First-principles data

Al2Pd6B in No. 225 was studied in r2SCAN meta-GGA, where its nearest-neighbour bond length d(Pd–B) equals 2.04 Å and its nearest-neighbour bond length d(Pd–Al) equals 2.82 Å.

Ba2La3Cu2CmO10 in Amm2 was studied in HSE06 hybrid DFT, where its theoretical E_gap equals 3.44 eV.

Within r2SCAN meta-GGA, Ti8N5 in No. 115 is found to have a bulk modulus of 220 GPa.

Within r2SCAN meta-GGA, LaAu3 in Fm-3m is found to have a La 5d contribution to N(E_F) in states per eV per La atom of 0.42, a La 4f contribution to N(E_F) in states per eV per La atom of 0.068 and an Au 5d contribution to N(E_F) in states per eV per Au atom of 0.027.